First-principles data

Q: What does rev-vdW-DF2 give for the (100) face of α-P₂W (11.2 Å film)?
A: The electronic density of states near the Fermi level (within about 0.2 eV) is 0.476 states/eV per atom.

Q: What does GGA-PBE give for CN₅Nb₃Ta₃ in P4mm, No. 99?
A: The electronic density of states near the Fermi level (within about 0.4 eV) is 0.398 states/eV per atom.

Task: estimate the GGA-PBEsol result for the (110) face of ordered Ta₀.₅Nb₀.₅C in P4/mmm, No. 123 (8.9 Å film).
Answer: work function φ 3.66 eV

Q: What does GGA-PBEsol give for CdSSe₂Zn₂ in P1, No. 1?
A: The formation energy is -0.65 eV/atom.

Q: What does r²SCAN give for neutral Cuᵢ in C₂Ge₂Si₃Ta in Pm, No. 6 (32-atom cell)?
A: The electronic density of states near the Fermi level (within about 0.4 eV) is 0.216 states/eV per atom.

Task: estimate the GGA-PBEsol result for a neutral O vacancy in Au2O in Pn-3m (24-atom cell).
Answer: calculated largest gap near E_F 0.673 eV and calculated HOMO-LUMO energy gap ΔE_HL 0.673 eV

Q: What does LDA give for the (0001) face of ilmenite-type O₃SnZn in R3̄, No. 148 (19.1 Å film)?
A: The electron affinity is 5.75 eV.

Q: What does HSE06@PBE give for the (101̄0) face of 4H-CSi in P6₃mc, No. 186 (8.1 Å film, hydrogen-capped)?
A: The electron affinity is 1.86 eV.